Calculated properties

tetragonal ZrAl₂CaO₆ [P4/mmm, tetragonal], on the lattice of SrAl2ZrO6; DFT-PBEsol; mean nearest-neighbour distance: 1.985 Å; average Ca-site bond length (12 nearest neighbors): 2.717 Å
trigonal Pd₂RuW₂Si₄ [P3m1, trigonal], on the lattice of W2RuNi2Si4; DFT-r2SCAN; mean nearest-neighbour distance: 2.388 Å; average Pd-site bond length (8 nearest neighbors): 2.452 Å
tetragonal CoRh₂Ge [I4/mmm, tetragonal], on the lattice of Rh2CoSn; DFT-PBEsol; mean nearest-neighbour distance: 2.679 Å; average Ge-site bond length (12 nearest neighbors): 2.728 Å
orthorhombic Rh₃Co₂Ru₃ [Pmm2, orthorhombic], +1.5% shear strain between [010] and [001]; DFT-r2SCAN; mean nearest-neighbour distance: 2.591 Å; shortest bond length from Co to its first coordination sphere: 2.573 Å; maximum distance from Co to its first-shell neighbors: 2.699 Å
monoclinic Cu₃Ir [C2/m, monoclinic], on the lattice of IrNi3; DFT-r2SCAN; mean nearest-neighbour distance: 2.512 Å; average Cu-site bond length (12 nearest neighbors): 2.545 Å
orthorhombic CdCu₂GeS₂Te₂ [Ama2, orthorhombic], +2.4% biaxial strain in the (100) plane, other dimensions held; DFT-r2SCAN; mean nearest-neighbour distance: 2.461 Å; shortest bond length from Ge to its first coordination sphere: 2.354 Å; maximum distance from Ge to its first-shell neighbors: 2.642 Å
trigonal NiCo₂NbSi₅ [P3m1, trigonal], +1.5% uniaxial strain along [1-100], other dimensions held; DFT-r2SCAN; mean nearest-neighbour distance: 2.324 Å; shortest bond length from Si to its first coordination sphere: 2.282 Å; maximum distance from Si to its first-shell neighbors: 2.805 Å
rhombohedral Pb₃Ge₆C [R3m, rhombohedral], on the lattice of Sn3Ge6C; DFT-PBEsol; mean nearest-neighbour distance: 2.420 Å; average first-shell bond length around the Pb site: 2.674 Å
tetragonal Ru₂LaSiP [I4mm, tetragonal], on the lattice of SrRu2SiP; DFT-PBEsol; mean nearest-neighbour distance: 2.522 Å; average La-site bond length (22 nearest neighbors): 3.455 Å
hexagonal delafossite CuScO₂, +1.5% shear strain between [11-20] and [1-100]; DFT-HSE06; mean nearest-neighbour distance: 1.906 Å; shortest bond length from O to its first coordination sphere: 1.837 Å; maximum distance from O to its first-shell neighbors: 1.837 Å
hexagonal Sc₃P₂Bi [P6₃/mmc, hexagonal], -4.5% uniaxial strain along [0001], other dimensions held; DFT-r2SCAN; mean nearest-neighbour distance: 2.662 Å; shortest bond length from Sc to its first coordination sphere: 2.588 Å; maximum distance from Sc to its first-shell neighbors: 2.657 Å
HgMg4Se2Te3 [R3m], +1.6% uniaxial strain along [11-20], other dimensions held; DFT-r2SCAN; mean nearest-neighbour distance: 2.707 Å; shortest bond length from Hg to its first coordination sphere: 2.693 Å; maximum distance from Hg to its first-shell neighbors: 2.808 Å